Calculations on AgInO(AsO4) [#14] with r2SCAN+rVV10 yield a largest atomic moment of 0.42 μB, a magnetisation of 0.00 T and a lead of parallel spins over the best other order of -5 meV per magnetic atom.

With DFT-HSE06, we obtain for Na2Mn3SiO6 [#157] a largest atomic moment of 4.02 μB, a magnetisation of 0.00 T and a lead of parallel spins over the best other order of -88 meV per magnetic atom.

Calculations on In3NbS6 [#12] with r2SCAN+rVV10 yield a largest atomic moment of 0.83 μB, a magnetisation of 0.00 T, a size of the spin polarisation at Fermi level of 0.00 % and a lead of parallel spins over the best other order of -38 meV per magnetic atom.

Calculations on Cu2VO3 [P21] with r2SCAN+U (remark: the magnetic order is undecided) yield a largest atomic moment of 1.41 μB, a magnetisation of 0.17 T and a lead of parallel spins over the best other order of -29 meV per magnetic atom.

Calculations on NiCoScF7 [#14] with r2SCAN+U yield a largest atomic moment of 2.61 μB, a magnetisation of 0.00 T and a lead of parallel spins over the best other order of -13 meV per magnetic atom.

Calculations on AgRuO(PO4) [#19] with r2SCAN+rVV10 yield a largest atomic moment of 0.77 μB, a magnetisation of 0.00 T and a lead of parallel spins over the best other order of -171 meV per magnetic atom.

With r2SCAN+rVV10, we obtain for TaCo2As3 [#31] (remark: the magnetic order is undecided) a largest atomic moment of 0.41 μB, a magnetisation of 0.07 T, a size of the spin polarisation at Fermi level of 31 % and a lead of parallel spins over the best other order of 0.0 meV per magnetic atom.

Calculations on RbNaRuO4 [#52] with DFT-r2SCAN yield a largest atomic moment of 0.81 μB, a magnetisation of 0.00 T and a lead of parallel spins over the best other order of -50 meV per magnetic atom.